Task: estimate the r2SCAN result for Sc5Ir4Ga [Pmma].
Answer: bulk modulus B0 151 GPa

Q: What does r²SCAN+rVV10 give for Cl32 Sc6 Sn7 [P-3, #147]?
A: The bulk modulus B0 is 15 GPa.

Q: What does r2SCAN give for CaHf2ZrN4 [R-3m]?
A: The bulk modulus B0 is 219 GPa.

Task: estimate the r2SCAN result for Al5 Be1 Li4 Mg4 Na1 Te20 Zn5 [P1, #1].
Answer: bulk modulus B0 37 GPa

Q: What does r2SCAN give for LiZn3InS5 [P1]?
A: The bulk modulus B0 is 60 GPa.

Task: estimate the r²SCAN+rVV10 result for Ag1 Al1 Cd1 Te3 [Cm, #8].
Answer: bulk modulus B0 47 GPa

Q: What does r²SCAN+rVV10 give for Au1 Ga1 S2 [Ibam, #72]?
A: The bulk modulus B0 is 33 GPa.

Task: estimate the r2SCAN result for C5 Ta2 Ti4 [C2/m, #12].
Answer: bulk modulus B0 231 GPa

Task: estimate the r2SCAN result for Co1 Er1 Si1 [Pnma, #62].
Answer: bulk modulus B0 108 GPa

Task: estimate the PBEsol result for Li7Zn2P [R3m].
Answer: bulk modulus B0 36 GPa

Q: What does r2SCAN give for RaPd5 [Pnma]?
A: The bulk modulus B0 is 83 GPa.

Task: estimate the r²SCAN+rVV10 result for N10 Nb1 Sr5 Ti4 [P4/n, #85].
Answer: bulk modulus B0 135 GPa